With HSE06 hybrid DFT, we obtain for In at the Mg position in MgMnTe2 (space group No. 115) (1/8 substitution) a computed width of the largest electronic gap close to EF of 1.550 eV, a computed HOMO-LUMO gap of 0.338 eV and a largest local magnetic moment (spin contribution) of 4.422 μ_B.

With DFT (PBEsol), we obtain for CdCoO2 (space group No. 166) a cell length a of 3.065 Å, a c of 16.10 Å, a crystal density of 7.732 g/cm³, an average nearest-neighbor distance ⟨dNN⟩ of 2.171 Å and a shortest nearest-neighbor distance of 2.117 Å.

With RPBE, we obtain for BC8 Si (110) (7.1 Å film with H-terminated surfaces) a conduction band minimum below the vacuum level of 3.50 eV.

With HSEsol, we obtain for ordered Sn0.25Si0.75 (11-20) (space group No. 160) (10.2 Å film with H-terminated surfaces) a conduction band minimum below the vacuum level of 3.42 eV.